First-principles data

compound & symmetry & theory & remark & result \\
\hline
Li$_{3}$Al$_{2}$ & R-3m, No. 166 & r2SCAN & - & n(Al 3p) per atom summed over filled states 2.8; occupied Al 3p band centre relative to E$_{F}$ -2.36 eV \\
CaYAuSe3 & Pnma & r2SCAN & - & calculated electronic band gap 0.6 eV \\
Ni$_{2}$VS$_{3}$ & P2$_{1}$/m, No. 11 & r²SCAN+rVV10 & metallic, and in good metals electrons carry most of the heat & Pugh ratio (K/G) 1.67; longitudinal elastic wave velocity (v$_{l}$) 4.17 km/s; transverse speed of sound 2.41 km/s; average speed of sound 2.67 km/s; Debye temperature 315 K; κ$_{L}$,min 0.78 W/m·K \\
V3Mo5 & Im-3m & r2SCAN & - & elastic constant C$_{11}$ 441 GPa; elastic constant C$_{12}$ 154 GPa; elastic constant C$_{44}$ 71.6 GPa \\
Na$_{2}$ZrSe$_{2}$S & C2/m, No. 12 & r2SCAN & - & nearest-neighbour bond length d(Zr–S) 2.59 Å; nearest-neighbour bond length d(Zr–Se) 2.70 Å; nearest-neighbour bond length d(Na–S) 2.83 Å; nearest-neighbour bond length d(Na–Se) 2.90 Å \\
CeIn2 & Imma & r2SCAN & - & ε′(633 nm) 2.8; imaginary part of the relative permittivity at 633 nm 22 \\
Ac$_{3}$Cu$_{2}$CoO$_{9}$ & P-3m1, No. 164 & r²SCAN+U & - & ⟨V$_{Bader}$⟩(Cu) 7.3 Å^3; ⟨V$_{Bader}$⟩(Co) 7.0 Å^3; ⟨V$_{Bader}$⟩(Ac) 19.4 Å^3; ⟨V$_{Bader}$⟩(O) 11.1 Å^3 \\
CoNiCu & P4/nmm, No. 129 & r2SCAN & - & cell volume per atom 11 Å³/atom \\
SrTi$_{4}$(AsO$_{4}$)$_{6}$ & R-3, No. 148 & r2SCAN & - & calculated electronic band gap 3.6 eV \\
C$_{16}$H$_{12}$F$_{3}$NO$_{3}$ & P-1, No. 2 & r²SCAN+rVV10 & - & nearest-neighbour bond length d(H–N) 1.07 Å; nearest-neighbour bond length d(C–H) 1.08 Å; nearest-neighbour bond length d(C–O) 1.22 Å; nearest-neighbour bond length d(C–F) 1.34 Å; shortest C–C bond length 1.35 Å \\
Sc$_{3}$Hf$_{2}$Zr & P2$_{1}$/m, No. 11 & r2SCAN & - & absorption cross section per particle volume (C$_{abs}$/V) for a small sphere immersed in water, 400 to 700 nm 14 μm²/μm³; absorption cross section per particle volume (C$_{abs}$/V) for a small sphere immersed in water, 700 to 1350 nm 5.7 μm²/μm³ \\
La2NiSb & Pnma & r²SCAN+rVV10 & - & fractional change in magnetic moment per fractional change in volume 2.14; bulk modulus of elasticity 57.4 GPa \\
CaLa2FeO6 & P-1 & r²SCAN+U & - & n(La 5d) per atom summed over filled states 1.2; occupied La 5d band center relative to the valence band maximum -2.70 eV; n(La 4f) per atom summed over filled states 0.2; occupied La 4f band center relative to the valence band maximum -1.89 eV; n(Fe 3d) per atom summed over filled states 5.8; occupied Fe 3d band center relative to the valence band maximum -3.87 eV \\
SrSbO$_{2}$Br & Cmcm, No. 63 & r2SCAN & - & V$_{zz}$(Br) 0.65 ×10²¹ V/m²; η$_{Q}$(Br) 0.35; size of the Br NMR quadrupolar coupling C$_{Q}$ 4.87 MHz; maximum bromine nuclear quadrupole resonance (NQR) frequency 2.48 MHz \\
C$_{6}$H$_{22}$N$_{4}$O$_{16}$P$_{4}$Zn$_{4}$ & P-1, No. 2 & r²SCAN+rVV10 & - & n(N 2p) per atom summed over filled states 3.8; occupied N 2p band center relative to the valence band maximum -7.25 eV; n(H 1s) per atom summed over filled states 0.6; occupied H 1s band center relative to the valence band maximum -6.02 eV; n(Zn 3d) per atom summed over filled states 9.9; occupied Zn 3d band center relative to the valence band maximum -3.86 eV \\
Y$_{2}$Co$_{2}$Al & C2/c, No. 15 & r2SCAN & - & elastic constant C$_{44}$ 29.1 GPa; elastic constant C$_{55}$ 37.3 GPa; elastic constant C$_{66}$ 38.6 GPa; elastic constant C$_{15}$ -12.7 GPa; elastic constant C$_{25}$ -2.9 GPa; elastic constant C$_{35}$ -1.6 GPa \\